DFT results

| Formula | Space group | Method | B_0 [GPa] |
|---|---|---|---|
| trigonal Sb₃TeS₂ | P3̄m1, #164 | r²SCAN+rVV10 | 35 |
| monoclinic Gd₄O₄Se₃ | Cm, #8 | DFT-r2SCAN | 93 |
| orthorhombic strontium calcium copper oxide SrCaCuO₃ | Imm2, #44 | r²SCAN+U | 115 |
| orthorhombic scandium indium oxide Sc₃InO₂ | Pmmn, #59 | DFT-r2SCAN | 80 |